First-principles data

DFT-r2SCAN run on LaTaRu2 (P4/mmm) finished: Vzz(La) = -22.8 ×10²¹ V/m², η of the EFG at La = 0.00, La NQCC (absolute value) = 113 MHz, position of the highest-frequency peak in the lanthanum NQR spectrum = 24.3 MHz, Vzz(Ta) = 3.02 ×10²¹ V/m², η of the EFG at Ta = 0.00
r2SCAN+rVV10 run on 1T-Ta2CS2 (P-3m1) finished: G-modulus = 51.7 GPa, Young's modulus = 127 GPa, Poisson's ratio (μ) = 0.23, theoretical density = 9.08 g/cm3, bulk modulus = 59.0 GPa, universal elastic anisotropy index = 5.5
r2SCAN+rVV10 run on BaInBi (P3m1) finished: minimum In–Bi interatomic distance = 3.07 Å, minimum Ba–In interatomic distance = 3.47 Å
r2SCAN+U run on CoGaTeO6 (P42nm) finished: occupation n_5s per Te atom = 0.7, tellurium 5s band centre (filled states only, valence band top at zero) = -10.15 eV, occupation n_5p per Te atom = 1.3, tellurium 5p band centre (filled states only, valence band top at zero) = -5.95 eV, occupation n_2p per O atom = 5.0, oxygen 2p band centre (filled states only, valence band top at zero) = -3.15 eV
r2SCAN+rVV10 run on AuHg3Br (R-3m) finished: enthalpy of formation = -0.13 eV per atom
DFT-r2SCAN run on La3Fe2Pd2Ge4 (Immm) finished: occupation n_4d per Pd atom = 9.3, Pd 4d-band center vs. EF (occupied states) = -3.36 eV, occupation n_4s per Ge atom = 1.4, Ge 4s-band center vs. EF (occupied states) = -8.76 eV, occupation n_4p per Ge atom = 3.1, Ge 4p-band center vs. EF (occupied states) = -2.63 eV
DFT-r2SCAN run on NaNpO3 (Cc) finished: magnitude of ms(Np) with SOC = 1.61 μB, total spin magnetic moment with spin-orbit coupling = 1.87 μB per formula unit
DFT-r2SCAN run on Ca2NiGe2 (C2/m) finished: volume-normalised absorption cross-section of a small spherical particle in water over 400–700 nm = 18 μm²/μm³, volume-normalised absorption cross-section of a small spherical particle in water over 700–1350 nm = 7.9 μm²/μm³
DFT-r2SCAN run on ZnGaCr4S8 (F-43m) finished: occupation n_3d per Zn atom = 10, Zn 3d-band center vs. EF (occupied states) = -8.24 eV, occupation n_4s per Ga atom = 1.0, Ga 4s-band center vs. EF (occupied states) = -9.23 eV, occupation n_4p per Ga atom = 1.6, occupation n_3d per Cr atom = 4.7
DFT-r2SCAN run on NaAc4AuO8 (Cmmm) finished: hole mass along the a-axis = 4.0 mₑ, hole effective mass along the c axis = 5.3 mₑ, hole effective mass along the b axis = 35 mₑ
DFT-r2SCAN run on CsH5I2O6F4 (P21/c) finished: minimum H–O interatomic distance = 0.99 Å, minimum I–O interatomic distance = 1.77 Å, minimum I–F interatomic distance = 2.00 Å, minimum Cs–F interatomic distance = 3.08 Å
DFT-r2SCAN run on Y2GaSn (Amm2) finished: average Bader charge of Y = 1.55 e, average Bader charge of Ga = -1.43 e, average Bader charge of Sn = -1.67 e
r2SCAN+rVV10 shifted to the HSE06 gap run on C8H8N8O7 (P-1) finished: static refractive index n(0) = 1.88, clamped-ion dielectric permittivity ε(∞) = 3.55, refractive index at 589 nm = 2.02, Δn (long-wavelength limit) = 0.542, optical anisotropy Δn (589 nm) = 0.696, reciprocal dispersive power = 6.4
DFT-r2SCAN run on ordered Hf0.5Ti0.5B2 (Immm) finished: ε″ (interband, 0.5 eV) = 29, ε″ (interband, 0.75 eV) = 34, ε″ (interband, 1 eV) = 35, ε″ (interband, 1.25 eV) = 33, ε″ (interband, 1.5 eV) = 28, ε″ (interband, 2 eV) = 22
DFT-r2SCAN run on HfVRu2 (Fm-3m) finished: L* = 81, a* = 1, yellowness (b*) = -1, metric chroma C*ab = 1
r2SCAN+rVV10 run on Li2RuBr6 (P-31m) finished: average volume per atom = 24.9 A^3/atom